Simulation summary

According to r2SCAN+rVV10, UY3Rb4Se8 [R-3m] has an atomic volume of 30.6 A^3/atom.

According to DFT-r2SCAN, AlNiLa [Pnma] has an atomic volume of 19.9 A^3/atom.

At the DFT-r2SCAN level, ReWV6 [P4/mmm] shows an atomic volume of 13.7 A^3/atom.

At the r2SCAN+rVV10 level, PaCeRb2Te4 [P2/m] shows an atomic volume of 38.8 A^3/atom.